Calculated properties

Crystal  System  Method  Remark  In 3d core-level binding energy shift relative to the In average in the defect-free film [eV]
a-InGaZnO$_4$ cooled at a rate of 3 × 10¹² K/s  In atom (neighbours O at 2.09, 2.13, 2.15, 2.24, 2.25 and 2.26 Å; nearest metal Ga at 2.89 Å; 2.22 Å from the defect) at an O vacancy (charge +2; the missing O was bonded to 3 In; nearest metals In at 2.2 Å, In at 2.3 Å, In at 2.4 Å, Zn at 2.8 Å and Ga at 3.4 Å)  HSE06 ΔSCF on r²SCAN geometries  not checked against measurements; a learned potential made the glass; includes a lasting rearrangement of the glass; without the cell's charged background, about 0.2 eV higher per unit of positive charge  0.01